DFT results

polar o-HfO2 with 6.25% of the cations replaced by Ba and 3.12% of the O sites left vacant as compensation, in-plane lattice fixed to the polar phase's (001) plane at 0% biaxial strain, most stable orientation of this phase, one Hf30Ba2O62 special quasirandom structure by r²SCAN+rVV10 → cell volume normalized per cation site 33.76 Å^3, average biaxial film stress σf (compressive negative) 0.0 GPa
GaN in the flat-layer P6_3/mmc-type hexagonal structure (planarity imposed), with Sr on 16.7% and Ge on 16.7% of cation sites, fully relaxed, single Ga32Sr8Ge8N48 SQS by r²SCAN+rVV10 → cell volume normalized per cation site 25.26 Å^3, ratio of lattice constants c/a 1.413
rs-AlN with 12.5 cation% Ga and 12.5 cation% Gd, fully relaxed, single Al36Ga6Gd6N48 SQS by r²SCAN+rVV10 → cell volume normalized per cation site 18.86 Å^3
polar o-Hf0.75Zr0.25O2 with 6.25% of the cations replaced by Sr and 3.12% of the O sites left vacant as compensation, zero external stress, single Hf23Zr7Sr2O62 SQS cell, concerted ferroelectric switching by O migration across the cation layers via Pbcm by r²SCAN+rVV10 → V/N_cation at the transition state 33.25 Å^3, computed bandgap energy (at the transition state) 4.0 eV
rock salt AlN with In on 16.7% of the cation sites and Gd on 16.7% of the cation sites, stress-free, one quasi-random Al32In8Gd8N48 cell by r²SCAN+rVV10 → cell volume normalized per cation site 21.15 Å^3
polar o-ZrO2 co-doped on the cation sublattice with Y (6.25%) and Mo (3.12%), zero stress, single Zr29Y2MoO64 SQS cell, homogeneous polarization switching with polar and spacer layers interchanged by r²SCAN+rVV10 → V/N_cation at the transition state 34.29 Å^3, computed bandgap energy (at the transition state) 2.4 eV
orthorhombic antipolar ZrO2 (space group No. 61, Pbca) containing yttrium on 6.25% and vanadium on 6.25% of its cation sites, fully relaxed, single Zr28Y2V2O64 SQS by r²SCAN+rVV10 → cell volume normalized per cation site 33.51 Å^3
polar o-ZrO2 co-doped on the cation sublattice with La (6.25%) and Ta (6.25%), (001) epitaxial film, biaxial strain of -2%, alloy modelled by one Zr28La2Ta2O64 SQS, spatially uniform switching where the spacer layers turn polar and the polar layers turn into spacers by r²SCAN+rVV10 → V/N_cation at the transition state 33.57 Å^3, computed bandgap energy (at the transition state) 4.2 eV
polar orthorhombic (Pca21) Hf0.5Zr0.5O2 with Ti on 12.5% of the cation sites, (001) film at -2% biaxial strain, one quasi-random Hf14Zr14Ti4O64 cell, lowest unconstrained path found for polarization reversal in 32 formula units by r²SCAN+rVV10 → V/N_cation at the transition state 32.12 Å^3, computed bandgap energy (at the transition state) 3.4 eV
polar o-HfO2 with 6.25% of the cations replaced by Y and 1.56% of the O sites left vacant as compensation, (111)-oriented film at +2% biaxial strain, single Hf30Y2O63 special quasirandom structure, lowest unconstrained polarization-switching path found for 32 formula units by r²SCAN+rVV10 (remark: the saddle is unconfirmed) → V/N_cation at the transition state 33.98 Å^3, computed bandgap energy (at the transition state) 4.4 eV
layered hexagonal (held flat) GaN with In on 16.7% of the cation sites, clamped to the wurtzite phase's (0001) plane at +2% biaxial strain, one quasi-random Ga40In8N48 cell by r²SCAN+rVV10 → cell volume normalized per cation site 23.36 Å^3, ratio of lattice constants c/a 1.500, average biaxial film stress σf (compressive negative) -8.0 GPa